Computed values

1. B₁₂CuLa₄Mn₃Si₄ (C222, #21): r2SCAN density 5.25 g/cm³, energy above competing phases 41 meV/atom, cohesive energy 5.69 eV/atom, states at Fermi level 0.17 per eV per atom
2. Ag₂CsF₆ (P4/m, #83): r2SCAN density 4.79 g/cm³, energy above competing phases 49 meV/atom, cohesive energy 2.98 eV/atom, states at Fermi level 0.17 per eV per atom
3. MnSbZr (F4̄3m, #216): r2SCAN density 7.04 g/cm³, energy above competing phases 243 meV/atom, cohesive energy 4.12 eV/atom, states at Fermi level 0.72 per eV per atom
4. AsMg₃P₂Y (Pnma, #62): r2SCAN+rVV10 density 3.14 g/cm³, energy above competing phases 79 meV/atom, cohesive energy 3.88 eV/atom
5. Bi₂CaO₆Si (P2₁2₁2₁, #19): r2SCAN density 6.64 g/cm³, energy above competing phases 3 meV/atom, cohesive energy 5.12 eV/atom
6. Ni3Fe6TeO15 (R32): r2SCAN+U density 5.68 g/cm³, energy above competing phases 19 meV/atom
7. CCaTaW (Amm2, #38): r2SCAN density 8.90 g/cm³, energy above competing phases 152 meV/atom, cohesive energy 6.60 eV/atom, states at Fermi level 0.52 per eV per atom
8. Cu2MnTiO6 (P2/m): r2SCAN+U density 5.29 g/cm³, energy above competing phases 56 meV/atom